First-principles data

compound	space group	system	theory	remark	result
5-fold site on the ScF3(100) surface	-	top Sc atom (originally bonded to 5 F) carrying 2 CF3COO (the surface has 2 F fewer), 1.62 nm² cell	r2SCAN+rVV10	a state may be metastable; includes a rearrangement of the surface	atomic charge of Sc from Bader analysis 2.27 e; total ligand charge from Bader analysis -1.48 e; outward shift of the Sc atom 0.07 Å; smallest bond length linking the scandium atom to the surface 2.00 Å; number of surface atoms still bonded to the Sc atom 4
rhombohedral LaAlO3	R-3c	Sc on Al's site	r2SCAN	-	Bader charge on Sc for defect charge state q = 0 2.04 e